First-principles data

formula; space group; functional; result
monoclinic NiPdP4; P21/c, monoclinic; HSE; theoretical minimum direct energy gap 0.47 eV
Li4SnS4; I41; r²SCAN; heat of formation -1.1 eV per atom